{"compound": "atomic Cl adsorbed on Co/Si-terminated CoSi(100) precovered with 3.2 Me-amd per nm²", "system": "1.56 nm² cell, Me-amd: N,N'-dimethylacetamidinate", "method": "optB88-vdW//rev-vdW-DF2", "remark": "the same calculation in rev-vdW-DF2 missed its lab check on clean surfaces; the layer rearranges into a lower form than its reference; the clean surface's cell may differ in width", "change in adsorption energy from the clean surface (positive if weaker) [eV]": -0.25}
{"compound": "SiHCl3 adsorbed on Si-terminated C54-TiSi2(111) precovered with 13.2 F per nm²", "system": "1.36 nm² cell", "method": "optB88-vdW//rev-vdW-DF2", "remark": "the same calculation in rev-vdW-DF2 missed its lab check on clean surfaces; the surface itself rearranges; the layer rearranges into a lower form than its reference; a pose with a barely broken bond is lower; an adsorbed state may be short-lived; the search may have missed a lower arrangement of the layer; may include a further rebuilding of the surface; the layer is metastable", "change in adsorption energy from the clean surface (positive if weaker) [eV]": -0.08}
{"compound": "(CH3)3CNH2 on Me-amd-precovered Ir(111) (2.5 Me-amd/nm²)", "system": "1.61 nm² cell, Me-amd: N,N'-dimethylacetamidinate", "method": "r2SCAN+rVV10//rev-vdW-DF2", "remark": "the same calculation in rev-vdW-DF2 missed its lab check on clean surfaces; the clean surface's cell may differ in width", "change in adsorption energy from the clean surface (positive if weaker) [eV]": 0.58}
{"compound": "atomic O adsorbed on Rh(111) precovered with 2.5 Me-amd per nm²", "system": "1.57 nm² cell, Me-amd: N,N'-dimethylacetamidinate", "method": "RPBE//rev-vdW-DF2", "remark": "the same calculation in rev-vdW-DF2 missed its lab check on clean surfaces; the clean surface's cell may differ in width", "change in adsorption energy from the clean surface (positive if weaker) [eV]": 0.01}
{"compound": "Al(CH3CH(CH2)CH3)3 adsorbed on Al-terminated θ-CuAl2(001) precovered with 5.5 I per nm²", "system": "surface cell area 1.83 nm²", "method": "RPBE//rev-vdW-DF2", "remark": "the same calculation in rev-vdW-DF2 missed its lab check on clean surfaces; it may split as it lands; an adsorbed state may be short-lived; the search may have missed a lower arrangement of the layer; it binds differently on the clean surface", "change in adsorption energy from the clean surface (positive if weaker) [eV]": 0.35}
{"compound": "OH adsorbed on the (110) face of molybdenum with an existing adlayer of 2.3 EtCp/nm²", "system": "surface cell area 1.75 nm²", "method": "rev-vdW-DF2", "remark": "this method missed its lab check on clean surfaces; the clean surface's cell may differ in width", "change in adsorption energy from the clean surface (positive if weaker) [eV]": 0.23}
{"compound": "RuCl2(CO)3(ads) on RuAl(100) (Al-term., 3.7 C2H5/nm² preadsorbed)", "system": "surface cell area 1.07 nm²", "method": "r2SCAN+rVV10//rev-vdW-DF2", "remark": "the same calculation in rev-vdW-DF2 missed its lab check on clean surfaces; the layer rearranges into a higher form than its reference, and a lower one may exist; an adsorbed state may be short-lived; it may split as it lands; it binds differently on the clean surface", "change in adsorption energy from the clean surface (positive if weaker) [eV]": 0.87}
{"compound": "Al(CH3CH(CH2)CH3)3 adsorbed on Al/Ni-terminated NiAl(110) precovered with 1.2 iPr-amd per nm²", "system": "1.64 nm² cell, iPr-amd: N,N'-diisopropylacetamidinate", "method": "RPBE//rev-vdW-DF2", "remark": "the same calculation in rev-vdW-DF2 missed its lab check on clean surfaces; it may split as it lands; an adsorbed state may be short-lived; it binds differently on the clean surface", "change in adsorption energy from the clean surface (positive if weaker) [eV]": 0.41}
{"compound": "Ru(Me-amd)2(CO)2 adsorbed on Ru(10-15) precovered with 5.9 Si per nm²", "system": "1.69 nm² cell, Me-amd: N,N'-dimethylacetamidinate", "method": "RPBE//rev-vdW-DF2", "remark": "the same calculation in rev-vdW-DF2 missed its lab check on clean surfaces; an adsorbed state may be short-lived; the clean surface was searched harder than the layer; it binds differently on the clean surface", "change in adsorption energy from the clean surface (positive if weaker) [eV]": 2.17}
{"compound": "adsorbed Al(CH3)2 on IrAl(110) (mixed Al/Ir termination, F precoverage 9.8 nm⁻²)", "system": "surface cell area 1.02 nm²", "method": "optB88-vdW//rev-vdW-DF2", "remark": "the same calculation in rev-vdW-DF2 missed its lab check on clean surfaces; the surface itself rearranges; an adsorbed state may be short-lived; the layer has a lower arrangement that the search missed; the search may have missed a lower arrangement of the layer; may include a further rebuilding of the surface; it binds differently on the clean surface", "change in adsorption energy from the clean surface (positive if weaker) [eV]": -1.23}
{"compound": "MoF6* on Si-terminated tetragonal MoSi2(112) with F* preadsorbed at 14.5 nm⁻²", "system": "surface cell area 1.24 nm²", "method": "rev-vdW-DF2", "remark": "this method missed its lab check on clean surfaces; the surface itself rearranges; the layer rearranges into a lower form than its reference; it may split as it lands; a ligand has nearly left the adsorbed molecule; the layer has a lower arrangement that the search missed; may include a further rebuilding of the surface", "change in adsorption energy from the clean surface (positive if weaker) [eV]": 1.93}
{"compound": "HCN adsorbed on (112)-oriented, Si-terminated tetragonal WSi2 after predeposition of 14.5 Si atoms per nm²", "system": "surface cell area 1.24 nm²", "method": "rev-vdW-DF2", "remark": "this method missed its lab check on clean surfaces; an adsorbed state may be short-lived; the surface itself rearranges; the search may have missed a lower arrangement of the layer", "change in adsorption energy from the clean surface (positive if weaker) [eV]": -0.09}